Relaxed structures from a DFT study of Te on Si's site at the perfect 60° dislocation in Si (Fd-3m)

They can include metastable forms and reference structures, such as a clean host or a free molecule. Learned potentials proposed many of the starting structures, and made any amorphous part.

The defect in the dipole's cell (Si575Te, charge -2), relaxed in r2SCAN:
576
Lattice="18.2425 -18.9558 -1.0481 21.6862 18.9558 0.6063 0 0 15.3992" pbc="T T T"
Si 23.84 -0.417 -0.152
Si 17.631 -2.763 -0.055
Si 25.988 0.411 -0.132
Si 19.843 -16.196 0.002
Si 22.12 -15.391 0.017
Si 15.479 -3.601 0.008
Si 22.116 -3.563 -0.018
Si 24.328 -2.755 0.012
Si 15.507 -15.438 0.054
Si 15.654 -13.088 0.124
Si 22.287 -13.028 0.069
Si 17.858 -12.25 0.081
Si 24.556 -12.267 0.113
Si 17.899 -9.892 0.102
Si 24.601 -9.877 0.114
Si 20.109 -9.084 0.082
Si 13.499 -6.84 0.14
Si 20.054 -6.722 0.055
Si 26.848 -6.667 0.143
Si 15.642 -5.954 0.085
Si 22.266 -5.927 0.06
Si 11.29 -3.183 0.141
Si 13.544 -9.16 0.167
Si 26.854 -9.084 0.178
Si 29.098 -5.787 0.219
Si 29.103 -3.338 0.171
Si 11.343 -9.896 0.33
Si 10.886 -0.934 0.327
Si 31.533 -2.648 0.363
Si 9.121 -6.148 0.472
Si 32.289 -0.355 0.487
Si 38.804 -0.431 0.507
Si 34.547 0.387 0.536
Si 6.904 -6.787 0.589
Si 9.133 -3.859 0.582
Si 4.968 -2.735 0.748
Si 34.973 2.724 0.712
Si 30.817 3.809 0.878
Si 33.035 6.751 0.868
Si 5.422 -0.401 0.963
Si 7.698 0.316 1.033
Si 1.14 0.426 0.965
Si 30.82 6.099 0.987
Si 8.402 2.622 1.132
Si 28.596 9.858 1.119
Si 28.691 3.055 1.315
Si 10.842 3.286 1.343
Si 10.844 5.739 1.3
Si 26.449 6.777 1.278
Si 13.085 9.05 1.322
Si 26.401 9.109 1.266
Si 24.283 13.081 1.336
Si 29.088 0.795 1.386
Si 17.675 5.906 1.428
Si 24.295 5.921 1.365
Si 13.094 6.627 1.362
Si 19.885 6.707 1.42
Si 19.829 9.069 1.391
Si 15.337 9.852 1.374
Si 22.038 9.882 1.36
Si 15.383 12.244 1.375
Si 22.08 12.241 1.384
Si 17.65 13.014 1.408
Si 24.433 15.432 1.41
Si 15.625 2.72 1.496
Si 22.299 2.735 1.534
Si 17.834 3.542 1.512
Si 24.448 3.567 1.462
Si 17.821 15.378 1.46
Si 20.096 16.19 1.468
Si 13.977 -0.462 1.675
Si 20.543 -0.419 1.739
Si 16.117 0.384 1.668
Si 27.154 -0.342 1.844
Si 22.719 0.397 1.753
Si 18.778 -15.395 1.939
Si 18.76 -3.57 1.888
Si 14.375 -2.813 1.927
Si 20.946 -2.765 1.883
Si 16.549 -16.246 1.96
Si 18.947 -13.038 1.996
Si 21.181 -12.233 1.995
Si 21.228 -9.868 2.007
Si 16.803 -9.101 2.033
Si 23.465 -9.081 2.029
Si 16.741 -6.747 2.011
Si 23.424 -6.705 1.998
Si 18.925 -5.93 1.972
Si 25.659 -5.901 2.045
Si 12.36 -3.91 2.045
Si 25.549 -3.521 1.969
Si 27.789 -2.642 2.034
Si 14.595 -12.27 2.059
Si 14.619 -9.933 2.089
Si 27.979 -9.931 2.121
Si 12.433 -6.193 2.118
Si 30.232 -6.645 2.158
Si 10.239 -9.17 2.293
Si 32.514 -5.897 2.252
Si 32.642 -3.513 2.289
Si 34.981 -2.772 2.349
Si 31.257 0.667 2.344
Si 10.226 -6.867 2.357
Si 5.854 -5.958 2.536
Si 8.113 -2.949 2.543
Si 35.542 -0.451 2.45
Si 37.793 0.375 2.458
Si 5.921 -3.627 2.639
Si 33.992 3.6 2.663
Si 10.84 -0.9 2.774
Si 31.789 2.919 2.752
Si 34.075 5.931 2.764
Si 2.184 -0.385 2.89
Si 4.466 0.42 2.931
Si 8.56 -0.665 2.953
Si 4.964 2.75 2.99
Si 29.72 6.818 2.954
Si 29.698 9.123 3.016
Si 7.303 3.471 3.059
Si 7.428 5.859 3.095
Si 27.552 6.034 3.199
Si 9.713 6.595 3.203
Si 11.965 9.886 3.235
Si 25.308 9.926 3.188
Si 25.334 12.26 3.235
Si 12.15 2.62 3.323
Si 27.648 3.706 3.31
Si 14.284 5.869 3.308
Si 21.007 5.913 3.347
Si 16.517 6.684 3.341
Si 23.192 6.727 3.291
Si 16.475 9.062 3.306
Si 23.132 9.082 3.273
Si 18.71 9.856 3.315
Si 18.759 12.222 3.329
Si 20.992 13.035 3.318
Si 25.559 2.78 3.403
Si 14.397 3.487 3.385
Si 21.173 3.554 3.44
Si 21.169 15.392 3.381
Si 23.404 16.24 3.359
Si 12.688 0.3 3.502
Si 18.992 2.743 3.461
Si 17.226 -0.426 3.637
Si 19.389 0.398 3.634
Si 23.904 -0.403 3.715
Si 26.063 0.47 3.743
Si 22.114 -3.559 3.831
Si 17.637 -2.769 3.803
Si 19.846 -16.193 3.853
Si 15.502 -15.44 3.897
Si 22.118 -15.383 3.867
Si 22.287 -13.022 3.919
Si 17.86 -12.252 3.931
Si 20.109 -9.083 3.931
Si 20.054 -6.72 3.902
Si 15.642 -5.959 3.941
Si 22.268 -5.925 3.909
Si 15.489 -3.604 3.854
Si 11.215 -3.001 3.854
Si 24.33 -2.749 3.86
Si 15.653 -13.086 3.965
Si 24.555 -12.261 3.961
Si 17.899 -9.893 3.952
Si 24.602 -9.872 3.963
Si 13.55 -9.187 4.047
Si 26.856 -9.081 4.027
Si 13.513 -6.876 4.045
Si 26.847 -6.661 3.99
Si 29.09 -3.329 4.008
Si 29.096 -5.778 4.053
Si 11.343 -9.911 4.185
Si 31.518 -2.662 4.205
Si 9.131 -6.096 4.31
Si 32.134 -0.34 4.264
Si 34.458 0.39 4.346
Si 6.915 -6.75 4.43
Si 9.126 -3.796 4.407
Si 38.824 -0.441 4.369
Si 4.993 -2.736 4.612
Si 34.963 2.719 4.555
Si 30.821 3.774 4.746
Si 33.029 6.735 4.723
Si 1.135 0.43 4.815
Si 30.812 6.074 4.84
Si 5.522 -0.413 4.853
Si 7.868 0.294 4.97
Si 8.434 2.628 4.992
Si 28.597 9.895 4.962
Si 26.424 6.861 5.085
Si 26.39 9.174 5.096
Si 10.856 3.293 5.202
Si 10.85 5.742 5.155
Si 24.294 5.948 5.215
Si 13.098 6.625 5.216
Si 13.089 9.046 5.176
Si 19.828 9.072 5.238
Si 15.339 9.847 5.226
Si 22.037 9.888 5.202
Si 15.388 12.236 5.229
Si 22.081 12.247 5.23
Si 24.287 13.083 5.178
Si 15.612 2.721 5.345
Si 28.731 2.963 5.259
Si 24.447 3.593 5.308
Si 17.672 5.904 5.278
Si 19.883 6.708 5.267
Si 17.653 13.005 5.26
Si 17.827 15.367 5.312
Si 24.447 15.436 5.263
Si 20.098 16.184 5.318
Si 22.301 2.753 5.377
Si 17.827 3.537 5.364
Si 13.846 -0.504 5.5
Si 16.015 0.374 5.506
Si 20.548 -0.415 5.576
Si 22.708 0.41 5.577
Si 18.766 -3.571 5.742
Si 20.95 -2.761 5.734
Si 27.249 -0.328 5.722
Si 16.545 -16.244 5.806
Si 18.778 -15.398 5.79
Si 18.946 -13.04 5.848
Si 21.182 -12.233 5.847
Si 23.424 -6.703 5.848
Si 18.935 -5.929 5.824
Si 12.289 -3.738 5.809
Si 25.547 -3.511 5.82
Si 14.378 -2.813 5.766
Si 14.613 -12.283 5.914
Si 14.639 -9.955 5.948
Si 21.228 -9.867 5.859
Si 16.81 -9.097 5.884
Si 23.465 -9.081 5.88
Si 16.751 -6.742 5.863
Si 12.387 -6.064 5.934
Si 25.659 -5.893 5.893
Si 27.796 -2.648 5.886
Si 27.98 -9.923 5.971
Si 30.231 -6.627 6.003
Si 10.244 -9.144 6.132
Si 32.516 -5.889 6.098
Si 32.645 -3.504 6.135
Si 10.219 -6.841 6.196
Si 34.983 -2.771 6.192
Si 31.39 0.641 6.245
Si 35.502 -0.443 6.263
Si 37.774 0.378 6.291
Si 5.871 -5.945 6.393
Si 8.175 -2.944 6.417
Si 29.107 0.884 6.402
Si 5.966 -3.613 6.503
Si 34.03 3.61 6.521
Si 31.839 2.93 6.61
Si 34.092 5.939 6.615
Si 2.167 -0.389 6.725
Si 4.428 0.43 6.743
Si 4.963 2.756 6.833
Si 29.713 6.854 6.784
Si 8.762 -0.72 6.911
Si 7.304 3.486 6.9
Si 7.427 5.87 6.941
Si 29.702 9.155 6.855
Si 27.576 3.896 7.043
Si 27.504 6.182 7.009
Si 25.303 9.957 7.033
Si 9.713 6.603 7.052
Si 23.187 6.753 7.135
Si 23.129 9.104 7.118
Si 11.965 9.897 7.081
Si 25.341 12.285 7.084
Si 12.153 2.589 7.183
Si 25.564 2.801 7.231
Si 14.394 3.477 7.241
Si 14.284 5.86 7.162
Si 21.009 5.923 7.195
Si 16.516 6.679 7.193
Si 16.476 9.057 7.158
Si 18.711 9.853 7.166
Si 18.759 12.218 7.181
Si 20.992 13.029 7.169
Si 21.164 15.386 7.231
Si 23.394 16.234 7.203
Si 18.999 2.748 7.309
Si 21.18 3.564 7.288
Si 12.753 0.275 7.429
Si 17.228 -0.417 7.458
Si 23.833 -0.395 7.543
Si 19.406 0.403 7.473
Si 25.97 0.455 7.546
Si 17.633 -2.76 7.647
Si 19.847 -16.199 7.705
Si 22.122 -15.391 7.719
Si 15.481 -3.596 7.709
Si 22.117 -3.554 7.682
Si 24.326 -2.733 7.71
Si 15.519 -15.442 7.757
Si 15.659 -13.09 7.825
Si 22.29 -13.026 7.77
Si 24.558 -12.263 7.814
Si 17.862 -12.249 7.783
Si 17.901 -9.89 7.803
Si 24.604 -9.872 7.815
Si 20.111 -9.08 7.783
Si 13.503 -6.832 7.84
Si 20.057 -6.718 7.756
Si 26.849 -6.65 7.839
Si 15.646 -5.949 7.786
Si 22.269 -5.92 7.76
Si 11.293 -3.177 7.841
Si 13.55 -9.151 7.866
Si 26.856 -9.075 7.877
Si 29.099 -5.764 7.904
Si 29.102 -3.309 7.865
Si 11.349 -9.879 8.027
Si 10.887 -0.929 8.028
Si 31.542 -2.649 8.057
Si 9.124 -6.136 8.172
Si 38.81 -0.435 8.216
Si 32.249 -0.344 8.16
Si 34.526 0.381 8.22
Si 6.906 -6.771 8.289
Si 9.135 -3.851 8.283
Si 4.968 -2.736 8.448
Si 34.989 2.715 8.408
Si 30.817 3.854 8.554
Si 33.044 6.77 8.56
Si 5.423 -0.402 8.664
Si 7.698 0.315 8.733
Si 1.145 0.421 8.671
Si 30.825 6.139 8.667
Si 8.402 2.621 8.832
Si 28.593 9.879 8.816
Si 29.056 0.934 8.86
Si 28.65 3.194 8.937
Si 26.393 6.906 8.936
Si 26.372 9.205 8.949
Si 10.842 3.286 9.043
Si 10.845 5.738 9
Si 13.087 9.05 9.022
Si 24.285 13.08 9.034
Si 24.456 3.617 9.136
Si 17.678 5.908 9.129
Si 24.28 5.965 9.055
Si 13.095 6.626 9.063
Si 19.887 6.712 9.118
Si 19.83 9.074 9.09
Si 15.34 9.85 9.075
Si 22.038 9.889 9.056
Si 15.387 12.241 9.078
Si 22.08 12.245 9.083
Si 17.654 13.01 9.11
Si 24.434 15.431 9.109
Si 15.627 2.722 9.198
Si 22.315 2.76 9.225
Si 17.835 3.544 9.215
Si 17.824 15.374 9.164
Si 20.1 16.186 9.171
Si 13.978 -0.459 9.378
Si 20.569 -0.401 9.447
Si 16.118 0.386 9.373
Si 27.203 -0.274 9.498
Si 22.752 0.424 9.467
Si 18.782 -15.395 9.64
Si 18.769 -3.561 9.589
Si 14.377 -2.809 9.628
Si 20.956 -2.751 9.586
Si 16.553 -16.248 9.663
Si 18.95 -13.036 9.698
Si 21.184 -12.228 9.696
Si 21.233 -9.862 9.708
Si 16.805 -9.096 9.733
Si 23.469 -9.071 9.729
Si 16.745 -6.742 9.712
Si 23.432 -6.691 9.697
Si 18.93 -5.922 9.673
Si 25.667 -5.876 9.742
Si 12.362 -3.904 9.745
Si 25.561 -3.487 9.668
Si 27.8 -2.595 9.729
Si 14.596 -12.267 9.758
Si 14.621 -9.93 9.788
Si 27.979 -9.927 9.819
Si 12.438 -6.186 9.817
Si 30.229 -6.631 9.851
Si 10.245 -9.152 9.989
Si 32.514 -5.893 9.95
Si 32.638 -3.508 9.991
Si 34.977 -2.772 10.048
Si 31.179 0.693 9.974
Si 10.231 -6.853 10.058
Si 35.514 -0.447 10.145
Si 5.854 -5.955 10.241
Si 8.113 -2.947 10.244
Si 37.776 0.376 10.156
Si 5.921 -3.625 10.341
Si 34.003 3.604 10.348
Si 31.799 2.915 10.392
Si 10.839 -0.898 10.475
Si 34.074 5.935 10.454
Si 2.188 -0.392 10.595
Si 4.468 0.418 10.633
Si 29.727 6.851 10.633
Si 8.56 -0.664 10.654
Si 4.965 2.749 10.691
Si 29.706 9.151 10.715
Si 7.304 3.471 10.759
Si 27.511 3.97 10.791
Si 7.429 5.86 10.794
Si 27.507 6.234 10.846
Si 9.713 6.597 10.901
Si 11.963 9.895 10.929
Si 25.3 9.947 10.904
Si 25.331 12.273 10.946
Si 12.15 2.62 11.024
Si 14.286 5.869 11.008
Si 21.006 5.921 11.047
Si 16.519 6.685 11.042
Si 23.185 6.745 10.989
Si 16.478 9.062 11.009
Si 23.127 9.095 10.974
Si 18.713 9.855 11.018
Si 18.761 12.221 11.032
Si 20.996 13.031 11.022
Si 25.544 2.823 11.065
Si 14.398 3.487 11.086
Si 21.184 3.564 11.136
Si 21.17 15.388 11.085
Si 23.408 16.232 11.064
Si 12.687 0.301 11.203
Si 19.002 2.748 11.161
Si 17.234 -0.423 11.339
Si 19.401 0.402 11.337
Si 23.991 -0.354 11.418
Si 22.137 -3.534 11.531
Si 17.639 -2.768 11.503
Si 26.174 0.539 11.457
Si 19.847 -16.194 11.554
Si 15.497 -15.438 11.594
Si 22.119 -15.383 11.567
Si 22.288 -13.021 11.618
Si 17.859 -12.248 11.63
Si 20.114 -9.075 11.63
Si 20.064 -6.709 11.602
Si 15.64 -5.962 11.641
Si 22.279 -5.906 11.608
Si 15.49 -3.606 11.554
Si 11.214 -3 11.555
Si 24.359 -2.715 11.569
Si 15.651 -13.083 11.664
Si 24.556 -12.26 11.66
Si 17.902 -9.887 11.651
Si 24.603 -9.87 11.661
Si 13.543 -9.197 11.745
Si 26.856 -9.077 11.724
Si 13.51 -6.882 11.744
Si 26.846 -6.655 11.688
Si 29.094 -5.771 11.75
Si 29.087 -3.323 11.705
Si 11.332 -9.924 11.881
Si 31.503 -2.656 11.9
Si 32.064 -0.32 11.931
Si 9.131 -6.095 12.012
Si 34.412 0.4 12.032
Si 6.915 -6.751 12.135
Si 9.125 -3.795 12.109
Si 38.814 -0.439 12.065
Si 34.956 2.721 12.247
Si 4.993 -2.738 12.315
Si 30.902 3.762 12.413
Si 33.013 6.715 12.414
Si 1.129 0.429 12.512
Si 30.781 6.064 12.526
Si 5.524 -0.414 12.555
Si 7.868 0.294 12.671
Si 8.435 2.627 12.693
Si 28.598 9.893 12.667
Te 28.609 2.711 12.783
Si 26.409 6.872 12.808
Si 26.388 9.183 12.815
Si 10.856 3.294 12.901
Si 10.85 5.743 12.854
Si 24.284 5.955 12.911
Si 13.097 6.629 12.913
Si 13.087 9.052 12.873
Si 19.83 9.07 12.943
Si 15.338 9.851 12.926
Si 22.039 9.883 12.912
Si 15.384 12.24 12.93
Si 22.082 12.242 12.938
Si 24.29 13.074 12.898
Si 15.616 2.72 13.044
Si 24.454 3.611 12.996
Si 17.674 5.903 12.98
Si 19.885 6.707 12.971
Si 17.651 13.007 12.961
Si 17.822 15.369 13.013
Si 24.45 15.429 12.974
Si 20.095 16.184 13.019
Si 22.313 2.756 13.071
Si 17.831 3.537 13.064
Si 13.845 -0.507 13.198
Si 16.013 0.372 13.203
Si 20.577 -0.408 13.272
Si 22.746 0.419 13.275
Si 18.772 -3.567 13.44
Si 20.958 -2.756 13.433
Si 16.537 -16.242 13.504
Si 18.772 -15.397 13.486
Si 18.944 -13.039 13.546
Si 21.18 -12.234 13.545
Si 23.423 -6.707 13.547
Si 18.937 -5.927 13.522
Si 12.286 -3.745 13.508
Si 25.554 -3.527 13.523
Si 14.375 -2.817 13.465
Si 27.272 -0.389 13.464
Si 14.604 -12.286 13.612
Si 14.635 -9.958 13.647
Si 21.227 -9.869 13.557
Si 16.808 -9.098 13.583
Si 23.463 -9.084 13.578
Si 16.752 -6.742 13.561
Si 12.383 -6.073 13.634
Si 25.658 -5.906 13.599
Si 27.804 -2.681 13.602
Si 27.979 -9.923 13.668
Si 30.226 -6.626 13.705
Si 10.238 -9.162 13.832
Si 32.509 -5.881 13.796
Si 32.636 -3.491 13.833
Si 10.215 -6.854 13.896
Si 34.973 -2.763 13.89
Si 35.476 -0.432 13.952
Si 37.757 0.382 13.982
Si 31.408 0.606 13.974
Si 5.871 -5.95 14.097
Si 8.173 -2.947 14.119
Si 5.965 -3.617 14.206
Si 34.01 3.605 14.21
Si 31.817 2.895 14.328
Si 34.079 5.933 14.313
Si 2.165 -0.386 14.422
Si 4.426 0.431 14.441
Si 29.19 0.461 14.471
Si 4.963 2.756 14.532
Si 29.72 6.819 14.497
Si 8.761 -0.722 14.612
Si 7.304 3.486 14.599
Si 7.427 5.87 14.639
Si 29.696 9.129 14.555
Si 27.525 6.103 14.69
Si 9.713 6.603 14.75
Si 23.193 6.735 14.849
Si 23.134 9.089 14.829
Si 11.963 9.899 14.779
Si 25.316 9.925 14.768
Si 25.348 12.262 14.803
Si 12.152 2.588 14.882
Si 25.502 2.738 14.925
Si 14.394 3.477 14.938
Si 27.517 3.805 14.877
Si 14.282 5.861 14.86
Si 21.011 5.914 14.9
Si 16.515 6.679 14.892
Si 16.474 9.058 14.857
Si 18.709 9.852 14.868
Si 18.757 12.217 14.882
Si 20.99 13.028 14.871
Si 21.162 15.386 14.931
Si 23.392 16.237 14.905
Si 19.003 2.745 15.008
Si 21.187 3.555 14.988
Si 12.751 0.273 15.127
Si 17.228 -0.421 15.151
Si 19.407 0.398 15.162
